{"compound": "Li2TlSbO4", "space_group": "I-42m", "method": "DFT-HSE06", "mean electron effective mass [m_e]": 0.91}
{"compound": "Pt2S5SeZr", "space_group": "P3m1", "method": "TM", "mean electron effective mass [m_e]": 0.50}
{"compound": "Ca2KO5Ta", "space_group": "Immm", "method": "DFT (LDA)", "mean electron effective mass [m_e]": 1.10}
{"compound": "Cs3PS3", "space_group": "R3m", "method": "TPSS", "mean electron effective mass [m_e]": 0.75}